DFT results

With harmonic transition-state theory on RPBE//rev-vdW-DF2, we obtain for the HBr* → Br* + H* elementary step on the (112) facet of tetragonal MoSi2 (Si termination, 6.5 Br/nm² precoverage) (simulation cell of 1.24 nm² in the surface plane) (remark: the layer has a lower arrangement that the search missed; the surface itself rearranges) a log10 of the reaction probability per collision from the gas (300 °C, if the layer doesn't block it) of -11.2.
With rev-vdW-DF2, we obtain for an ordered monolayer of the carboxylic acid C13H26O2 (R-COOH → RCOO* + ½ H2, R = dodecyl) on Ti(0001) (clean surface) (3.85 molecules per square nanometre, with 2 in the computational cell) (remark: r2SCAN+rVV10's magnetism here may be an artefact; a carboxylate has bent over, and binds through its carbon too; without spin, though the layer may be magnetic) a number of gauche bonds in the tails of 0 per cell, a mean number of bonds to the surface of 9 per molecule, a mean bond length from the molecule's O to the surface's Ti of 2.13 Å and a mean bond length from the molecule's C to the surface's Ti of 2.38 Å.